Tb vacancy in TbPO4 [I41/amd] (in the growth that favours it most) was studied in r²SCAN with HSE06 band edges, where its E_form (EF at midgap) equals -0.31 eV.